DFT results

When Sr2AcBiO6 (#14) is calculated with r2SCAN, the shortest Bi–O distance is 2.10 Å, the shortest Ac–O distance is 2.43 Å and the shortest Sr–O distance is 2.51 Å. When Ag2SnGeS4 (Pmn21) is calculated with r2SCAN, the shortest Ge–S distance is 2.21 Å, the shortest Ag–S distance is 2.56 Å and the shortest Sn–S distance is 2.62 Å. When C14H11BrO2S (#4) is calculated with r2SCAN+rVV10, the shortest C–H distance is 1.08 Å, the shortest C–O distance is 1.24 Å, the smallest carbon–carbon separation d_min is 1.35 Å, the shortest C–S distance is 1.70 Å and the shortest C–Br distance is 1.89 Å. We ran r2SCAN on Pu2O5 (C2/c) and found that its shortest Pu–O distance is 1.84 Å. When HgSnCl2 (R-3m) is calculated with r2SCAN+rVV10, the shortest Sn–Cl distance is 2.85 Å and the shortest Hg–Cl distance is 3.69 Å. When AgSbSe2 (#15) is calculated with r2SCAN+rVV10, the shortest Ag–Se distance is 2.61 Å and the shortest Sb–Se distance is 2.65 Å. When HfGeTe (#129) is calculated with r2SCAN, the smallest germanium–germanium separation d_min is 2.74 Å, the shortest Hf–Ge distance is 2.85 Å and the shortest Hf–Te distance is 2.96 Å. When Sr2CaPuO6 (#14) is calculated with r2SCAN+U, the shortest Pu–O distance is 2.05 Å, the shortest Ca–O distance is 2.32 Å and the shortest Sr–O distance is 2.49 Å. We ran r2SCAN+U on Ca2CoPtO6 (#2) and found that its shortest Co–O distance is 1.89 Å, its shortest Pt–O distance is 1.98 Å and its shortest Ca–O distance is 2.28 Å. We ran r2SCAN on BaGe(BO3)2 (#148) and found that its shortest B–O distance is 1.38 Å, its shortest Ge–O distance is 1.89 Å and its shortest Ba–O distance is 2.71 Å. When TlCuPuSe2S (#11) is calculated with r2SCAN+rVV10, the shortest Cu–Se distance is 2.45 Å, the shortest Pu–S distance is 2.72 Å and the shortest Tl–S distance is 3.26 Å. We ran r2SCAN on YCr2Si2C (#123) and found that its shortest Cr–C distance is 1.97 Å, its smallest silicon–silicon separation d_min is 2.38 Å and its shortest Y–C distance is 2.67 Å. We ran r2SCAN on La2ScZrO (P4/mmm) and found that its shortest Sc–O distance is 2.10 Å, its shortest La–O distance is 2.67 Å and its shortest La–Zr distance is 3.39 Å. We ran r2SCAN+rVV10 on C8H7FO3 (#5) and found that its shortest H–O distance is 0.98 Å, its shortest C–H distance is 1.08 Å, its shortest C–O distance is 1.22 Å, its shortest C–F distance is 1.35 Å and its smallest carbon–carbon separation d_min is 1.38 Å. When Ti4Rh2N (#227) is calculated with r2SCAN, the shortest Ti–N distance is 2.14 Å and the shortest Ti–Rh distance is 2.54 Å. We ran r2SCAN on HfTi2 (#63) and found that its smallest titanium–titanium separation d_min is 2.89 Å and its shortest Hf–Ti distance is 2.96 Å.